We ran the RPA on the volume (on PBEsol's orbitals) on Cs2HgSnTe4 (cesium mercury tin telluride) (space group I-42m) and found that its V_RPA is 38.56 Å³/atom.
When intermetallic Li3Mg3Cu (space group R3m) is calculated with r2SCAN, the formation enthalpy is 0.0 eV per atom.
When KO6OsSrTc (space group F-43m) is calculated with r2SCAN, the theoretical band gap Eg is 0.7 eV.
When FeLiMgO8V2 (space group Cm) is calculated with r²SCAN+U, the V/N is 11 Å³/atom.
We ran PBE on Sr2GaTaO6 (strontium gallium tantalum oxide) (space group I4/m) and found that its mass density is 6.87 g/cm³, its formation energy ΔEcp relative to the most competing phases is 1 meV atom⁻¹ and its cohesive energy of the solid is 6.02 eV per atom.
We ran r2SCAN on SrCoCuP2 (strontium cobalt copper phosphide) (space group P4/nmm) and found that its formation enthalpy is -0.7 eV per atom.
When NbVCo2Sn2 (space group P63/mmc) is calculated with r2SCAN, the bulk modulus B is 150 GPa.
We ran HSE06 on Cl3FPb2 (space group P2/c) and found that its V/N is 28 Å³/atom.